DFT results

Br4 Cs1 I2 K1 Te1 (#119); PET-OMAD-S+D3(BJ) (machine-learned potential) (remark: doubtful: the cell and its end members may not have kept one structure); energy of mixing ΔE_mix (reference states: Cs2TeBr4I2 and K2TeBr4I2, both in space group I4/mmm): 2.341 meV per atom